Computed values

r2SCAN meta-GGA gives the dilute limit of Sn doping in D03 Cu3Al (remark: it replaces Al) a solution energy E_sol at solute saturation of 0.58 eV and a ΔV of 7.9 Å³ per solute atom.

r2SCAN meta-GGA gives L12 CoPt3 a D(EF) with spin-orbit interaction of 0.80 per eV per atom and a cohesive energy per atom with spin-orbit coupling (SOC) of 5.14 eV per atom.